Formula  Case  Method  ECN(Fe)  Mean interatomic distance from Fe to its bonded neighbors [angstrom]  ECN(Hf)  Mean interatomic distance from Hf to its bonded neighbors [angstrom]  ECN(O)  Mean interatomic distance from O to its bonded neighbors [angstrom]
polar orthorhombic (Pca21) HfO2 with Fe on 6.25% of the cation sites and compensating vacancies on 1.56% of the O sites  fully relaxed Hf30Fe2O63 supercell, one special quasi-random structure  r²SCAN+rVV10  5.4  2.043  6.7  2.126  3.4  2.121